According to r2SCAN+U, GaMoO₃ (space group No. 15) (600 K) has a lattice thermal conductivity along the a axis of 6.9 W/(m·K), a lattice thermal conductivity along the b axis of 5.5 W/(m·K) and a lattice thermal conductivity κl in the c direction of 7.8 W/(m·K).
At the r2SCAN+U level, NiAlCrO4 (space group P4122) (at 300 K) shows a lattice thermal conductivity along the a axis of 44 W/(m·K), a lattice thermal conductivity along the b axis of 44 W/(m·K) and a lattice thermal conductivity κl in the c direction of 44 W/(m·K).
At the r²SCAN level, YCuMgSe₃ (space group No. 11) (300 K) shows a lattice contribution to the thermal conductivity of 1.7 W/(m·K), a κ_lat without phonon-isotope scattering of 1.7 W/(m·K), a phonon thermal conductivity κph in grains of size 100 nm of 1.3 W/(m·K), a thermal diffusivity α (lattice only) of 0.93 mm²/s, a CV per unit volume of 1.84 MJ/(m³ K) and a heat-capacity-weighted anharmonic phonon linewidth as a percentage of frequency of 4.0.
At the r2SCAN+U level, Ba₃FeSbO₇ (space group No. 107) (300 K) shows a lattice thermal conductivity along the a axis of 6.6 W/(m·K), a lattice thermal conductivity along the b axis of 6.6 W/(m·K) and a lattice thermal conductivity κl in the c direction of 2.3 W/(m·K).
According to r2SCAN+rVV10, CsBeCl3 (space group C2/m) (at 300 K) has a lattice contribution to the thermal conductivity of 0.59 W/(m·K), a κ_lat without phonon-isotope scattering of 0.60 W/(m·K), a phonon thermal conductivity κph in grains of size 100 nm of 0.50 W/(m·K), a thermal diffusivity α (lattice only) of 0.44 mm²/s, a CV per unit volume of 1.34 MJ/(m³ K) and a heat-capacity-weighted anharmonic phonon linewidth as a percentage of frequency of 5.9.
According to r²SCAN, ordered Cr₂Se₁.₅S₁.₅ (space group No. 146) (300 K) has a lattice contribution to the thermal conductivity of 9.1 W/(m·K), a κ_lat without phonon-isotope scattering of 9.3 W/(m·K), a phonon thermal conductivity κph in grains of size 100 nm of 5.1 W/(m·K), a thermal diffusivity α (lattice only) of 4.5 mm²/s, a CV per unit volume of 2.01 MJ/(m³ K) and a heat-capacity-weighted anharmonic phonon linewidth as a percentage of frequency of 0.61.
At the r²SCAN level, BaPdF₄ (space group No. 140) (300 K) shows a lattice contribution to the thermal conductivity of 2.6 W/(m·K), a κ_lat without phonon-isotope scattering of 2.6 W/(m·K), a phonon thermal conductivity κph in grains of size 100 nm of 1.9 W/(m·K), a thermal diffusivity α (lattice only) of 1.2 mm²/s, a CV per unit volume of 2.11 MJ/(m³ K) and a heat-capacity-weighted anharmonic phonon linewidth as a percentage of frequency of 4.8.
At the r2SCAN+U level, La2ZnFeO6 (space group R-3) (at 300 K) shows a lattice thermal conductivity along the a axis of 1.8 W/(m·K), a lattice thermal conductivity along the b axis of 1.8 W/(m·K) and a lattice thermal conductivity κl in the c direction of 1.9 W/(m·K).